When BaBiBSe$_4$ in P2$_1$/m, #11 is calculated with r2SCAN+rVV10 shifted to the HSE06 gap, the refractive index at 589 nm (nearly perpendicular to the ab plane) is 3.32, the refractive index at 589 nm (at 6° from a) is 3.54 and the refractive index at 589 nm (along b) is 3.67. We ran r2SCAN+rVV10 shifted to the HSE06 gap on Cs$_2$PbTeSe in P2$_1$/m, #11 and found that its refractive index at 589 nm (at 31° from c) is 2.47, its refractive index at 589 nm (at 43° from a) is 2.65 and its refractive index at 589 nm (along b) is 3.20.